Simulation summary

HSE06 gives monoclinic Sr2In2SnS7 [P21/m] a complexity factor of the electrons in HSE06 of 2, an electron mass in HSE06, in the lightest direction of 0.47 mₑ, an electron mass in HSE06, in the heaviest direction of 19.98 mₑ, a least vertical distance from the electrons' band to the next, near its edge, in HSE06 of 0.00 eV, an assured complexity factor of the electrons in HSE06 of 2 and an assured density-of-states mass of the electrons in HSE06 of 1.37 mₑ.
HSE06 gives wurtzite-derived magnesium germanium nitride a complexity factor of the electrons in HSE06 of 1, an electron mass in HSE06, in the lightest direction of 0.26 mₑ, an electron mass in HSE06, in the heaviest direction of 0.28 mₑ, a least vertical distance from the electrons' band to the next, near its edge, in HSE06 of 2.31 eV, an assured complexity factor of the electrons in HSE06 of 1 and an assured density-of-states mass of the electrons in HSE06 of 0.26 mₑ.
HSE06 gives BaZnGeSe4 [Ama2] a complexity factor of the electrons in HSE06 of 1, an electron mass in HSE06, in the lightest direction of 0.41 mₑ, an electron mass in HSE06, in the heaviest direction of 0.49 mₑ, a least vertical distance from the electrons' band to the next, near its edge, in HSE06 of 0.80 eV, an assured complexity factor of the electrons in HSE06 of 1 and an assured density-of-states mass of the electrons in HSE06 of 0.43 mₑ.
HSE06 predicts that rhombohedral BiAl(BO3)2 [R-3] has a complexity factor of the electrons in HSE06 of 2.8, an electron mass in HSE06, in the lightest direction of 3.19 mₑ, an electron mass in HSE06, in the heaviest direction of 4.74 mₑ, a least vertical distance from the electrons' band to the next, near its edge, in HSE06 of 1.83 eV, an assured complexity factor of the electrons in HSE06 of 2.8 and an assured density-of-states mass of the electrons in HSE06 of 6.85 mₑ.
HSE06 gives orthorhombic Zn2GaO2N [Cmc21] a complexity factor of the electrons in HSE06 of 1, an electron mass in HSE06, in the lightest direction of 0.22 mₑ, an electron mass in HSE06, in the heaviest direction of 0.23 mₑ, an assured complexity factor of the electrons in HSE06 of 1, an assured density-of-states mass of the electrons in HSE06 of 0.22 mₑ and a least vertical distance from the electrons' band to the next, near its edge, in HSE06, up to 5 eV of 3.88 eV.
HSE06 gives monoclinic BaTe3O7 [P21/c] a complexity factor of the electrons in HSE06 of 2, an electron mass in HSE06, in the lightest direction of 1.31 mₑ, an electron mass in HSE06, in the heaviest direction of 10.97 mₑ, a least vertical distance from the electrons' band to the next, near its edge, in HSE06 of 0.00 eV, an assured complexity factor of the electrons in HSE06 of 2 and an assured density-of-states mass of the electrons in HSE06 of 4.24 mₑ.
HSE06 gives tetragonal AuAlTe2 [I-42d] a complexity factor of the electrons in HSE06 of 0.9, an electron mass in HSE06, in the lightest direction of 0.09 mₑ, an electron mass in HSE06, in the heaviest direction of 0.10 mₑ, a least vertical distance from the electrons' band to the next, near its edge, in HSE06 of 1.07 eV, an assured complexity factor of the electrons in HSE06 of 0.9 and an assured density-of-states mass of the electrons in HSE06 of 0.09 mₑ.
HSE06 gives tetragonal Ag2BeGeSe4 [I-4] a complexity factor of the electrons in HSE06 of 0.9, an electron mass in HSE06, in the lightest direction of 0.17 mₑ, an electron mass in HSE06, in the heaviest direction of 0.17 mₑ, a least vertical distance from the electrons' band to the next, near its edge, in HSE06 of 1.33 eV, an assured complexity factor of the electrons in HSE06 of 0.9 and an assured density-of-states mass of the electrons in HSE06 of 0.16 mₑ.
HSE06 gives rhombohedral ScNbNi2Sn2 [R3m] a complexity factor of the electrons in HSE06 of 6.2, an electron mass in HSE06, in the lightest direction of 0.59 mₑ, an electron mass in HSE06, in the heaviest direction of 0.59 mₑ, a least vertical distance from the electrons' band to the next, near its edge, in HSE06 of 0.97 eV, an assured complexity factor of the electrons in HSE06 of 6.2 and an assured density-of-states mass of the electrons in HSE06 of 1.99 mₑ.
HSE06 predicts that rhombohedral indium sulphide [R-3c] has a complexity factor of the electrons in HSE06 of 1, an electron mass in HSE06, in the lightest direction of 0.11 mₑ, an electron mass in HSE06, in the heaviest direction of 0.11 mₑ, a least vertical distance from the electrons' band to the next, near its edge, in HSE06 of 1.74 eV, an assured complexity factor of the electrons in HSE06 of 1 and an assured density-of-states mass of the electrons in HSE06 of 0.11 mₑ.
HSE06 predicts that rhombohedral InGeTe [R-3m] has a complexity factor of the electrons in HSE06 of 0.9, an electron mass in HSE06, in the lightest direction of 0.05 mₑ, an electron mass in HSE06, in the heaviest direction of 0.15 mₑ, a least vertical distance from the electrons' band to the next, near its edge, in HSE06 of 1.59 eV, an assured complexity factor of the electrons in HSE06 of 0.9 and an assured density-of-states mass of the electrons in HSE06 of 0.06 mₑ.
HSE06 gives tetragonal Ga4SnSb2Se [I-42m] a complexity factor of the electrons in HSE06 of 1, an electron mass in HSE06, in the lightest direction of 0.05 mₑ, an electron mass in HSE06, in the heaviest direction of 0.06 mₑ, a least vertical distance from the electrons' band to the next, near its edge, in HSE06 of 0.64 eV, an assured complexity factor of the electrons in HSE06 of 0.9 and an assured density-of-states mass of the electrons in HSE06 of 0.04 mₑ.